Calculated properties

DFT (r2SCAN) run on Ga6 Mg12 Sn1 (R-3, #148) finished: Mg–Ga nearest-neighbor distance = 2.88 Å, Mg–Sn nearest-neighbor distance = 3.13 Å
DFT (r2SCAN) run on ordered Zr0.75Ti0.25Sb0.5P0.5 (P3m1, #156) finished: Ti–P nearest-neighbor distance = 2.49 Å, Zr–P nearest-neighbor distance = 2.59 Å, Ti–Sb nearest-neighbor distance = 2.84 Å, Zr–Sb nearest-neighbor distance = 2.95 Å
r2SCAN+rVV10 run on Cl6 Ga1 Ir1 (C2, #5) finished: Ir–Cl nearest-neighbor distance = 2.34 Å, Ga–Cl nearest-neighbor distance = 2.37 Å
DFT (r2SCAN) run on Ca1 Cl1 O4 Re1 (C2/m, #12) finished: Re–O nearest-neighbor distance = 1.72 Å, Ca–O nearest-neighbor distance = 2.36 Å, Ca–Cl nearest-neighbor distance = 2.67 Å
DFT (r2SCAN) run on Co1 P1 Se1 (Pca2_1, #29) finished: Co–P nearest-neighbor distance = 2.24 Å, P–Se nearest-neighbor distance = 2.31 Å
DFT (r2SCAN) run on Mg(HF2)2 (Fddd) finished: H–F nearest-neighbor distance = 1.14 Å, Mg–F nearest-neighbor distance = 2.05 Å
r2SCAN+U run on AgCuF3 (P21/c) finished: Cu–F nearest-neighbor distance = 1.88 Å, Ag–F nearest-neighbor distance = 2.37 Å
r2SCAN+rVV10 run on Ca3 In1 P1 (C2/m, #12) finished: Ca–P nearest-neighbor distance = 2.77 Å, dNN(In–In) = 2.95 Å
DFT (r2SCAN) run on Al1 N1 O1 Sr1 (Pca2_1, #29) finished: Al–N nearest-neighbor distance = 1.86 Å, Al–O nearest-neighbor distance = 1.86 Å, Sr–O nearest-neighbor distance = 2.48 Å
DFT (r2SCAN) run on Ca5 Ga2 Sn5 (C2/m, #12) finished: Ga–Sn nearest-neighbor distance = 2.73 Å, dNN(Sn–Sn) = 3.11 Å, Ca–Ga nearest-neighbor distance = 3.13 Å, Ca–Sn nearest-neighbor distance = 3.22 Å
DFT (r2SCAN) run on La7Fe4C9 (C2/m) finished: dNN(C–C) = 1.32 Å, Fe–C nearest-neighbor distance = 1.79 Å, La–C nearest-neighbor distance = 2.61 Å
DFT (r2SCAN) run on Fe4 Hf5 Nb1 (P4/mmm, #123) finished: Hf–Fe nearest-neighbor distance = 2.70 Å, Hf–Nb nearest-neighbor distance = 3.02 Å
DFT (r2SCAN) run on Ca2 Ir1 P2 Pd1 (Pmc2_1, #26) finished: Ir–P nearest-neighbor distance = 2.23 Å, Pd–P nearest-neighbor distance = 2.29 Å, Ca–P nearest-neighbor distance = 2.95 Å
DFT (r2SCAN) run on Ag2 C1 La6 Rh1 (P2_1/c, #14) finished: La–C nearest-neighbor distance = 2.64 Å, La–Rh nearest-neighbor distance = 2.87 Å, La–Ag nearest-neighbor distance = 3.17 Å
DFT (r2SCAN) run on Al1 O6 Rh2 (P4_2/mnm, #136) finished: Al–O nearest-neighbor distance = 1.89 Å, Rh–O nearest-neighbor distance = 1.93 Å
DFT (r2SCAN) run on In5 Y4 Zn2 (P2/m, #10) finished: dNN(Zn–Zn) = 2.56 Å, Zn–In nearest-neighbor distance = 2.86 Å, Y–Zn nearest-neighbor distance = 3.03 Å, dNN(In–In) = 3.04 Å